First-principles data

| Formula | Theory | Remark | E_ads (vs. isolated atom, negative = bound) [eV] |
|---|---|---|---|
| P adatom on Cu(110) | RPBE | not checked against measurements | -4.205 |
| Al adatom on Ru(101̄0) | r2SCAN+rVV10 | this method missed its lab check on metal adatoms; the slab's magnetism may be an artefact | -5.032 |